DFT results

With HSE06, we obtain for MnCu2Ga(110) [No. 225] (4.1 Å thick) a DOS near E_F (about ±0.2 eV) of 0.307 states/eV per atom, a spin polarization near the Fermi level of -4.54 % and a maximum spin magnetic moment on a single atom of 4.422 μB.

Calculations on a film, in (110) orientation, of ScPt2In (approx. thickness 9 Å, Ga instead of the outermost In) with r²SCAN yield a DOS near E_F (about ±0.2 eV) of 0.406 states/eV per atom.

Calculations on InCu3O2 [No. 64] with vdW-DF-cx (remark: doubtful: it includes the strain energy of another functional's geometry) yield an E_f of -0.42 eV/atom.

Calculations on fluorine-site oxygen in rutile MgF2 ((001)-oriented, in-plane biaxial strain of -1%, 1 of 16 sites doped) with PBEsol yield an a of 4.579 Å, a unit-cell edge length c of 3.086 Å, an average distance from the impurity site to the 3 nearest atoms of 2.018 Å and a relative change in mean atomic volume of 0.341 %.

Calculations on the (11-20) surface of YHf2N3 [P-3m1] (6.5 Å film) with r²SCAN yield a surface energy γ of 2.64 J m⁻².

With WC, we obtain for the (100) surface of Zr2TaGe2 [P4/mbm] (3.5 Å film) a DOS near E_F (about ±0.2 eV) of 1.488 states/eV per atom.

With r²SCAN, we obtain for an isolated sheet of Zr3S2Se4 an electron affinity of 5.15 eV.

Calculations on the (100) surface of ScZrSe [P4/nmm] (11.3 Å film) with r²SCAN yield a WF of 3.26 eV.

With PBEsol, we obtain for calcium-site lanthanum (next to 3 Ba, 1 Ca and 4 Sr) in Ba2Sr2Ca3 [No. 166] (1 out of 12) a substitutional energy of 0.50 eV.

Calculations on an isolated sheet of HfNb2Se6 [No. 12] (N = 2 layers) with r2SCAN+D3(BJ) yield an average nearest-neighbor distance of 2.604 Å, a geometric thickness (center to center of the outermost atoms) of 9.532 Å and a mean interlayer d-spacing of 6.210 Å.

With LDA, we obtain for tellurium-site bismuth in Au3NbTe4 [No. 215] (1 out of 16) (remark: doubtful: it includes the strain energy of another functional's geometry) a substitutional energy of 1.08 eV.

With HSE06, we obtain for NpGe3 [No. 123] a DOS near E_F (about ±0.4 eV) of 0.408 states/eV per atom and a maximum spin magnetic moment on a single atom of 3.386 μB.

With r²SCAN, we obtain for BaMgAu [No. 129] an E_f of -0.58 eV/atom.

With r²SCAN, we obtain for Hf3RhPd2Al3 [No. 189] a DOS near E_F (about ±0.2 eV) of 0.511 states/eV per atom.

Calculations on BaCu2P2 [No. 129] with MACE-MPA-0 (machine-learned potential) (remark: without LO-TO splitting) yield a highest optical phonon frequency at Γ of 236 cm-1.

With PBEsol, we obtain for silver-site tantalum in chalcopyrite AgInS2 [No. 122] (1 out of 10) a substitutional energy of 2.03 eV.